At the r2SCAN+rVV10 level, a loss peak (mostly the bend of NH bonded to two Si) in the infrared difference spectrum (after less before, reacting groups only, field normal to the surface, 20 cm-1 line width) of the step N-H* + SiMe2(NMe2)2 → N-SiMe2(NMe2)* + HNMe2 on β-Si3N4(0001) with NH2 and NH coverages of 6.0 and 6.0 nm⁻² (1.5 nm² cell) (remark: such values missed their lab check in r2SCAN+rVV10; the product may have lower forms) shows a harmonic frequency of 1213 1/cm.
At the r2SCAN+rVV10 level, the band of the bend of SiH bonded to three Si (4 modes per cell) at the reacting site before the step H* + H* → H2(g) (at two bonded surface atoms (Si-H and Si-H)) on H-terminated Si(110) (1.3 nm² cell) shows an ω_harm (intensity-weighted mean) of 634 1/cm and a harmonic wavenumber ν̃ of the deuterated analogue (D instead of H) of 470 1/cm.
According to PBEsol at r2SCAN's lattice, the F–F complex (F(O)–F(i)) in alpha-quartz SiO2 (charge 0, C1 symmetry, local vibrational mode: the 2nd highest of 2, in a phonon gap) (remark: its lab check passed, but had no case like this; may lie within the host's longitudinal optical band) has a harmonic vibrational frequency of 881 1/cm.
At the RPBE at r2SCAN's lattice level, a H interstitial (H(i)) in 4H-SiC in P6_3mc (4H polytype, charge -1, C3v symmetry, local vibrational mode: the highest of 2) shows an ω_harm (96-site cell, 1 k-point) of 1467 1/cm.
At the r2SCAN+rVV10 level, the band of the rock of CH2 bonded to C and Zn (one mode per cell) at the reacting site after the step O-H* + ZnEt2 → O-ZnEt* + C2H6 on hydroxylated (-111)-oriented monoclinic HfO2 surface with 2.3 × 10¹⁴ terminal and 2.3 × 10¹⁴ bridging OH per cm² (1.3 nm² cell) (remark: such values missed their lab check in r2SCAN+rVV10; the product may have lower forms) shows a harmonic frequency of 639 1/cm and a harmonic wavenumber ν̃ of the deuterated analogue (D instead of H) of 493 1/cm.
According to r2SCAN+rVV10, a loss peak (mostly the Ge-H stretch of GeH bonded to three Ge) in the infrared difference spectrum (after less before, reacting groups only, field normal to the surface, 20 cm-1 line width) of the step Ge-H* + SiMe3(NMe2) → Ge-SiMe3* + HNMe2 on Ge(100)-(2×1), with one H on each dimer atom (1.3 nm² cell) (remark: the product may have lower forms) has a harmonic frequency of 2057 1/cm.
According to ωB97X-D3(BJ), gaseous SeI2⁺ (doublet, cation of: selenium diiodide) has a harmonic vibrational frequency of mode 1 of 3 (ascending order) of 87 1/cm, a harmonic vibrational frequency of mode 2 of 3 (ascending order) of 289 1/cm and a harmonic vibrational frequency of mode 3 of 3 (ascending order) of 300 1/cm.
At the HSE06 at r2SCAN's lattice level, the O–H complex (O(N)–H(i)) in alpha-GaN (charge 0, Cs symmetry, local vibrational mode: the highest of 4) shows a harmonic vibrational frequency of 1791 1/cm.